DFT results

With r2SCAN meta-GGA, we obtain for Tl6Si2O7 (P-3) a mean Bader charge (Tl) of 0.69 e, a mean Bader charge (Si) of 3.30 e and a mean Bader charge (O) of -1.54 e.
Calculations on orthorhombic Se (elemental selenium) (P2_12_12_1) with r2SCAN+rVV10 yield a mean Bader charge (Se) of 0.00 e.
Calculations on orthorhombic Au5PdSc6 (Cmmm) with r2SCAN meta-GGA yield a mean Bader charge (Sc) of 1.65 e, a mean Bader charge (Pd) of -1.44 e and a mean Bader charge (Au) of -1.69 e.
With r2SCAN meta-GGA, we obtain for hexagonal Rh2Mg3Ba (P6/mmm) a mean Bader charge (Ba) of 1.13 e, a mean Bader charge (Mg) of 1.37 e and a mean Bader charge (Rh) of -2.62 e.
With r2SCAN meta-GGA, we obtain for Ni9RhPt2 (P4/mmm) a mean Bader charge (Ni) of 0.19 e, a mean Bader charge (Rh) of -0.32 e and a mean Bader charge (Pt) of -0.70 e.
With r2SCAN meta-GGA, we obtain for RbIr2F11 (Ibam) a mean Bader charge (Rb) of 0.96 e, a mean Bader charge (Ir) of 2.52 e and a mean Bader charge (F) of -0.55 e.
With r2SCAN+rVV10, we obtain for orthorhombic PtBa3 (Cmmm) a mean Bader charge (Ba) of 0.63 e and a mean Bader charge (Pt) of -1.90 e.
Calculations on Sr2Sc2(B2O5)(BO3)2 (P-1) with r2SCAN meta-GGA yield a mean Bader charge (Sr) of 1.67 e, a mean Bader charge (Sc) of 2.18 e, a mean Bader charge (B) of 2.42 e and a mean Bader charge (O) of -1.58 e.